DFT results

Formula; Symmetry; System; Functional; Remark; Result
triclinic Ge4Se3S; P-1; point defect Zr_Ge, an ordered alloy, on the 2i site with 1 S + 2 Se neighbours at a mean 2.53 Å; HSE06; "a lower state may be missing; less sure for a partly filled d or f shell"; "ε(+1/+2) − Ev 0.52 eV; Ec − ε(+1/+2) 0.94 eV; ε(0/+1) − Ev 1.20 eV; Ec − ε(0/+1) 0.26 eV"
hydrogenated amorphous silicon-carbon alloy (a-SiC:H) with 42 at.% H (model composition Si40C44H60); -; one HF molecule, at one cell's bottleneck, centred 1.68 Å from the nearest atom of the undisturbed glass, closest contact H to H 1.30 Å; r²SCAN+rVV10; "not checked against measurements; the glass is a bond-switching model"; "permeation barrier (highest point on the lowest-barrier path through the glass, relative to the free gas) 0.30 eV; activation energy for diffusion, from the most stable site to the top of the easiest path through the glass 0.76 eV; ΔZPE (permeation barrier) 0.05 eV"
3C-silicon carbide; F-43m; point defect Ta_Si, in the growth that favours it most, with chemical potentials relative to the elements of -1.35 eV for Ta and -0.59 eV for Si; r²SCAN with HSE06 band edges; not checked against measurements; "formation energy in the +1 charge state with the Fermi level at the valence band maximum 1.54 eV; midgap formation energy 2.65 eV"
w-AlN:(Ca,O) with Ca substituting 2.08% of cations and O substituting 2.08% of anions; -; stress-free, one quasi-random Al47CaN47O cell, single domain; PBEsol; the same calculation in r2SCAN+rVV10 missed its lab check; "d33 6.6 pm/V; d31 -2.7 pm/V; d15 -3.3 pm/V; d33,f with in-plane substrate clamping, along c 4.84 pm/V"
one Cl atom replacing one O atom in amorphous In-Ga-Zn oxide (In:Ga:Zn atomic ratio 1:1:2); -; at an O site originally bonded to Zn at 1.93 Å, Zn at 2.01 Å, In at 2.08 Å, Zn at 2.11 Å, Fermi level at the conduction band minimum, against ½Cl2 and ½O2; HSE06; "a learned potential made the glass; not checked against measurements; one site in one model"; E^f (q = +1) 1.31 eV
α-cristobalite SiO2(101) surface with 4.9 NH2/nm²; -; "band of the rock of CH3 bonded to N (mixed with the rock of CH3 bonded to C; the lower in wavenumber of 2 such; 5 modes per cell) at the reacting site after the step N-H* + Hf(NEtMe)4 → N-Hf(NEtMe)3* + HNEtMe, 1.6 nm² cell"; rev-vdW-DF2; "not checked against measurements; one of several forms of this termination; the product may have lower forms"; infrared intensity I⊥ (per cell, field perpendicular to the surface plane) 5.9 km/mol
Si-H bond cleavage in Si(SiH3)(SnH3)(OH)-H (SiGeSn cluster model) by aqueous OH⁻; -; 3 further explicit waters, etchant at 1 mol/L, an alternative to the lowest path found, associative path; ωB97M-V/SMD//B3LYP-D4; this method missed its lab check; Gibbs free energy barrier at 25 °C (largest rise from the reactants or any preceding minimum) 61.1 kJ/mol
one Ru atom on free-standing pristine monolayer 1H-TaS2; -; where it lands; rev-vdW-DF2; -; "Bader effective charge of Ru, positive for electron loss 0.00 e; Hirshfeld spin moment of Ru 0.00 μB; total magnetic moment 0 μB; shortest Ru-S distance 2.22 Å; shortest Ru-Ta distance 2.63 Å"
Si(001)–SiO2 interface model 2; -; "added O atom (bonded to 1 H at 0.96 Å and 1 Si at 1.65 Å with an angle of 114°; 0.3 Å into the amorphous SiO2 from the interface) at a regular Si-Si bond with added H and OH (charge 0; 0.6 Å into the Si from the interface) in a stack"; r²SCAN ΔSCF on HSE06 geometries; "atoms' shifts narrowly missed their lab check; one small model of the interface"; O 1s XPS peak shift toward higher binding energy from the average position inside the amorphous SiO2 before the defect is introduced -0.62 eV
amorphous In2O3; -; "O atom (bonded to 3 In; to 4 In without the defect; 2.58 Å from the defect) at an O vacancy holding one H (charge +1; as H on metal; the missing O was bonded to 4 In; nearest metals In at 1.8 Å, In at 2.6 Å, In at 2.6 Å, In at 3.6 Å and In at 3.6 Å)"; r2SCAN; "such values missed their lab check; a learned potential made the glass; includes a lasting rearrangement of the glass; the sign means little, as η is near 1"; "NQCC C_Q for ¹⁷O -3.69 MHz; asymmetry parameter of the nuclear quadrupole interaction 0.95"
orthorhombic Y3Ge5; Fdd2; r2SCAN structure, axes a < c < b; LAK; -; average Fermi velocity 4.55 ×10⁵ m/s
a-Al2O3; -; reaction Al-O + H2O → Al-OH + H-O of one molecule with one Al-O bond, at one 1.72 Å bond picked for a low transition state, with the attacked Al bonded to 4 O, and the leaving O to 3 Al at angles of 127° and 148° to the bond; r²SCAN+rVV10; "a learned potential made the glass; other bonds change too; includes a lasting rearrangement of the glass"; zero-point energy correction to the pre-reaction complex energy (relative to the free gas and the empty glass) 0.12 eV
surface-hydroxylated (-111)-oriented monoclinic HfO2 carrying 2.3 terminally bound and 2.3 bridged OH per nm²; -; HfCl4 adsorbed, 1.31 nm² cell; ωB97M-V//r²SCAN+rVV10; not checked against measurements; E_ads of the molecule (negative = bound) -3.20 eV
trigonal ditantalum nitride; P-3m1; randomly placed Ti atoms on Ta sites, 3.0 per 100 lattice sites, or 5% of the Ta sites, atoms at rest, averaged over directions; r²SCAN + Kubo-Greenwood on PBEsol geometries; "not checked against measurements; the extrapolation to zero broadening is over 20% unsure; may be somewhat high, as the method gives the perfect crystal a resistivity too"; "residual resistivity ρ0 3.9 μΩ·cm; specific residual resistivity of the defects ρ0/c 1.3 μΩ cm per % of sites"
nitrogen at the Σ5 (001) twist grain boundary in face-centered cubic rhodium; -; most stable site, one solute atom per 0.72 nm²; r2SCAN; -; "distance from the N solute to the nearest Rh atom 1.95 Å; Bader partial charge of the N impurity atom -0.87 e; Voronoi cell volume of the N solute 9.1 Å³"
rock-salt MgO with 2 Be for Mg in 16 formula units; -; one quasi-random cell, (111) film clamped to the lattice of VN, space group P1, pseudocubic axes a ≤ b ≤ c, single domain at 0 K and fixed strain; r²SCAN+rVV10 with PBEsol's Born charges and ε∞; "this method missed its lab check; r2SCAN+rVV10 misses the rise in permittivity seen in real (Be,Mg)O films"; "isotropic average of the static dielectric tensor 9.50; static dielectric constant εs normal to the film plane 9.23; a-axis static dielectric constant 9.20; static relative permittivity along the b axis 9.32; static k value in the c direction 9.97"
Lu-doped wurtzite AlN with Lu on 16.7% of cation sites; -; (0001) film at -3% biaxial strain, one quasi-random Al40Lu8N48 cell; PBEsol; not checked against measurements; c-axis longitudinal speed of sound under open-circuit conditions 8.41 km s⁻¹
low-density amorphous InGaZnO4 (5.24 g/cm³); -; "H atom (of a hydroxyl; nearest O at 0.975 and 2.35 Å; its O has Zn at 1.97 Å (which has 4 O), In at 2.12 Å (4 O), In at 2.49 Å (6 O)) at interstitial H (charge +1; as a hydroxyl; nearest metals Zn at 2.4 Å, In at 2.6 Å, In at 2.9 Å, In at 3.1 Å and Ga at 3.2 Å)"; r2SCAN; "such values missed their lab check, which had only other elements; a learned potential made the glass"; "²H NMR quadrupolar coupling parameter C_Q 0.272 MHz; asymmetry parameter of the nuclear quadrupole interaction 0.03"
aqueous [Zn(C7H6N2)(OH)(H2O)2]⁺; -; "tetrahedral, singlet, ligand bound by 1 ring N, protonated at ring N; ligand, in any protonation state: benzimidazole"; B3LYP-D4/C-PCM with no outer waters; -; "r(O–H) for the most positive H 0.972 Å; vibrational zero-point energy 476.5 kJ/mol; coordination number of Zn 4"
interstitial hydrogen near the interface between amorphous HfO2 and the underlying amorphous Al2O3; -; 4.6 Å into the amorphous Al2O3 from interface 2, bonded to 1 O at charge +1, bonded to 2 Al at charge -1; HSE06; "one site in one model; this method missed its lab check"; isotropic HFCC (1H) of the atom with the largest spin population, charge state 0 985.6 MHz
tetragonal (P42/nmc) ZrO2 co-doped with 6.25 at.% Gd and 6.25 at.% Ta (cation basis); -; stress-free, one quasi-random Zr28Gd2Ta2O64 cell; r2SCAN; not checked against measurements; one third of the trace of the optical dielectric tensor 5.04
gallium nitride; -; Fe_Ga–Si_Ga center, charge +1, C1 symmetry; HSE06 at r²SCAN's lattice; -; mean separation of the defect's silicon atom from 4 neighbouring nitrogen atoms 1.780 Å
O vacancy in amorphous In–Ga–Zn–O with a cation ratio In:Ga:Zn of 5:1:3; -; 168-atom sample no. 5, Fermi level at the conduction band minimum, against ½O2; HISS; "a learned potential made the glass; not checked against measurements"; E_f + Em (lowest formation energy, long-range migration barrier), q = +2 3.73 eV
cubic gallium arsenide; F-43m; in tension along [100], other stresses relaxed; r2SCAN; -; lowest phonon frequency at 27.5% tensile strain (small-supercell wavevectors, translational modes excluded, negative if imaginary) 1.61 THz